Compound & Symmetry & System & Method & Calculated band gap [eV] \\
\hline
Cd2 Mg1 Te3 & Cc, no. 9 & +1% uniaxial strain along [010] & PBEsol & 1.20 \\